DFT results

Q: What does r2SCAN+rVV10 give for Na2PdF4 [I4/mmm]?
A: The E_form is -2.08 eV per atom.